Calculated properties

Task: estimate the r2SCAN+rVV10 result for molybdenum disulfide [P63/mmc, no. 194] (2H, (0001)[1-100] shear, all other stress components relaxed) (remark: on a k-mesh that may miss the band edges).
Answer: calculated band gap at 5.2% shear strain 1.05 eV, calculated band gap at 5.7% shear strain 1.05 eV, calculated band gap at 6.1% shear strain 1.05 eV and calculated band gap at 7% shear strain 1.06 eV

Q: What does HSE06 on r2SCAN geometries give for silicon carbide [P63mc, no. 186] (wurtzite, uniaxial tension along [2-1-10], all other stress components relaxed) (remark: on a coarse k-mesh that may miss the band edges)?
A: The band-gap energy at the highest point of the r2SCAN stress–strain curve is 0.00 eV.